crystal & space group & functional & largest principal effective mass of holes [m0] & separation ΔE between the top valence band and the next lower band at the hole band edge [eV] & closest approach in energy of the next band to the lowest conduction band in the vicinity of the CBM [eV] & closest approach in energy of the top valence band to the next lower band around the VBM [eV] & energy of the lowest opposite-spin conduction state above the conduction band minimum [eV] & magnitude of the exchange splitting of the valence band edge [eV] \\
\hline
Sr$_{2}$BeO$_{3}$ & Cmce & r²SCAN & 6.97 & 0.12 & 0.18 & 0.00 & 0.00 & 0.00 \\